a-SiO₂ surface, OH coverage 4.1 nm⁻², reaction O-H* + O-W(NtBu)2(NMe2)* → (O)2W(NtBu)2* + HNMe2 (later ligand exchange; following O-H* + W(NtBu)2(NMe2)2 → O-W(NtBu)2(NMe2)* + HNMe2; the grafted W is bonded to one O of the surface), 1.45 nm² supercell by HSE06-D3(BJ)//r2SCAN+rVV10 (remark: not checked against measurements; may be largely strain; one patch of a glass that a learned potential made) -> reaction energy (to the separated products) 0.75 eV, reaction energy (to the adsorbed products, before desorption) 0.03 eV, desorption energy of the gaseous product 0.71 eV
ZnInGaO₄ in R3m, nitrogen at the oxygen position, defects of charge -1 on oxygen sites surrounded by 3 Ga and 1 Zn, ordered structural model, phonon scattering by carriers ignored, mean over crystal directions by HSE06 (partly with r2SCAN force constants) + T-matrix and Boltzmann transport (remark: the same calculation in r2SCAN missed its lab check on dopants that give free carriers; the defect's scattering is probably a little low; the real, disordered material conducts heat much less well) -> threshold defect concentration (lowering the lattice thermal conductivity at 300 K by 10%) 3.1e+20 cm⁻³
monoclinic HfO2 in P21/c, Li on Hf's site, charge -3, no free-carrier scattering, 1e20 defects/cm³, axes a < b < c by r2SCAN + T-matrix and Boltzmann transport (remark: this method missed its lab check on dopants that give free carriers; the defect's scattering is probably a little low; the host's anharmonic force constants fit less well than usual; rough, as an atom is too loosely held to be harmonic) -> lattice thermal conductivity at 300 K (along a) 9.41 W/(m K), lattice thermal conductivity at 300 K (along b) 10.4 W/(m K), lattice thermal conductivity at 300 K (perpendicular to a and b) 8.19 W/(m K)
the reaction RuF5(g) + 5/2 H2O(g) → Ru(s) + 5/4 O2(g) + 5 HF(g) by RPBE//rev-vdW-DF2 (remark: this method missed its lab check, putting depositions too far uphill) -> electronic reaction energy 1.74 eV, reaction free energy with each gas at 1 bar (200 °C) -0.02 eV, reaction free energy with each gas at 1 bar (300 °C) -0.35 eV, reaction free energy with each gas at 1 bar (400 °C) -0.69 eV
CH₂CCH* → CHCCH* + H* on Cu(111) by r2SCAN+rVV10//rev-vdW-DF2 (remark: not checked against measurements) -> reaction energy (each species adsorbed separately) 0.45 eV
Si, zinc-vacancy complex, charge -2, spin 1, about C3v symmetry, nucleus: Zn with 3 Si at 2.38 Å, part of the defect, 3.58 Å from the atom with the most spin by PBEsol on HSE06 geometries -> quadrupole coupling eQVzz/h of ⁶⁷Zn 49.6 MHz, net spin on the atom (in its Voronoi cell) 0.029 electrons
SiMe3Cl adsorbed on β-Si3N4(0001) with 6.0 NH2 and 6.0 NH per nm², molecular adsorption, coverage 0.67 nm⁻² by ωB97M-V//r2SCAN+rVV10 (remark: not checked against measurements) -> adsorption energy (negative if bound) -0.47 eV